Simulation summary

DFT (PBEsol) predicts that Li<sub>i</sub> in wurtzite BeO (in the q = +1 charge state) has a lithium–beryllium separation for the 4th to 6th closest neighbouring beryllium atoms of 2.17 Å and a radial spring constant between lithium and the 4th to 6th closest beryllium atoms of 3.3 eV/Å².